Computed values

rock-salt NaF (Fm-3m) | WC | calculated energy gap 6.28 eV; vs lab value: band gap 11.5 eV (approximate)